DFT results

formula	space group	method	remark	energy of mixing from BiBr3 and BiI3 in the R-3 structure [meV/atom]
Bi2I5Br	P1	PBEsol+D3	doubtful: it includes the strain energy of another functional's geometry	3.661